MnTiSb2 (space group P-3m1) / PBE / DOS within ~0.2 eV of E_F: 0.740 states/eV per atom / average band velocity magnitude at E_F: 3.387 10⁵ m/s / electron spin polarization in an energy window around E_F: 12.25 % / largest atomic spin magnetic moment: 3.317 Bohr magnetons
GeS2 (space group No. 12), bismuth atom occupying a germanium lattice site (Bi(Ge)), 1-in-12 replacement / rVV10 (remark: doubtful: the cell isn't fully relaxed) / net spin magnetic moment per cell: 1 Bohr magnetons / largest atomic spin magnetic moment: 0.130 Bohr magnetons
Nb2WMoS8 (space group No. 25), neutral molybdenum antisite on the sulfur site (Mo(S)) (site 2 of 4), pure-element reservoirs, 24-atom supercell / rev-vdW-DF2 / E_form: 3.8 eV
RbNaTiF6 (space group F-43m), (110) surface, 9.0 Å film / PBE / γ_surf: 0.3 J/m²